Calculated properties

Calculations on a (001) film of CoNi2 (about 12 Å thick ({111} on the underlying cubic axes), with Pt for the outermost Ni) with HSE06 yield a magnetic moment of 1.03 μB per atom.

Calculations on K<sub>3</sub>TiCl<sub>6</sub> in R-3, no. 148 with HSE06 yield a magnetic moment of 0.10 μB per atom.

Calculations on BaAg<sub>2</sub>VSeS<sub>3</sub> in P1, no. 1 with PBEsol yield a magnetic moment of 0.13 μB per atom.

With r²SCAN, we obtain for a TaNb<sub>2</sub>Co<sub>9</sub>(0001) slab in R-3m, no. 166 (12.3-Å-thick slab) a magnetic moment of 0.54 μB per atom.

With r²SCAN, we obtain for a potassium trifluoromanganate(001) slab in P2<sub>1</sub>/m, no. 11 (8.8-Å-thick slab) (remark: not the ground state) a magnetic moment of 1.00 μB per atom.

Calculations on a MnAu<sub>2</sub>Sn<sub>6</sub>(001) slab in Immm, no. 71 (21.4-Å-thick slab) with optB86b-vdW yield a magnetic moment of 0.26 μB per atom.

With PBEsol, we obtain for a BaCo<sub>6</sub>As<sub>4</sub>(101) slab in I4/mmm, no. 139 (11.2-Å-thick slab) a magnetic moment of 0.12 μB per atom.

Calculations on a 2D slab of chromium selenide bromide in Pmmn, no. 59 (1 ML) with TASK yield a magnetic moment of 1.00 μB per atom.